[r2SCAN] MoSi5C6 (P3m1, trigonal): volume per atom = 10.8 Å3/atom